ZnCdS2 (space group P-4m2, no. 115), -1.2% biaxial strain parallel to (001) / DFT (PBEsol) / elastic Debye temperature: 271.9 K
AlW2Ti (space group P4/mmm, no. 123) / r2SCAN meta-GGA / elastic Debye temperature: 366.5 K